an individual Ir adatom at the Au(111) B-step with triangular microfacets was studied in DFT-PBEsol (remark: the adatom is metastable, as it's lower once it enters or rearranges the surface; functionals disagree on its spin), where its energy change on moving from the terrace to the foot of the step equals -1.253 eV.
Within PBE0-D3(BJ)//ωB97X-D3(BJ), the gas-phase abstraction Ti(N(CH3)2)2Cl2 + OH → Ti(CH3NCH2)(N(CH3)2)Cl2 + H2O (remark: the same calculation in ωB97M-V missed its lab check on activation energies) is found to have an activation enthalpy at 298 K relative to the separated reactants on the doublet surface of -109.3 kJ mol⁻¹.
Within DFT-r2SCAN, Hf migration by the interstitial mechanism in BN [F-43m] (path: the lowest for long-range travel, charge +4) (remark: a rival form or path lies close; not checked against measurements) is found to have a migration energy Em at ΔV/V0 = -1.5% (hydrostatic) of 4.390 eV, a migration energy Em at ΔV/V0 = +1.5% (hydrostatic) of 4.116 eV, a migration energy at -2% biaxial strain in the (001) plane for the most favorable orientation of 4.370 eV, a migration energy at +2% biaxial strain in the (001) plane for the most favorable orientation of 3.699 eV, a diffusion barrier for the most favourable orientation under uniaxial [110] loading, strain -1% of 4.175 eV and a diffusion barrier for the most favourable orientation under uniaxial [110] loading, strain +1% of 3.957 eV.
Within DFT-PBEsol, (Ba, Ta)-codoped t-HfO2 (P42/nmc) with dopants on 6.25% and 12.5% of cation sites, respectively (zero external stress, random alloy modelled by one Hf26Ta4Ba2O64 SQS) (remark: not checked against measurements; the tetragonal cell is distorted, and is tetragonal only on average) is found to have a mean optical dielectric constant of 5.23.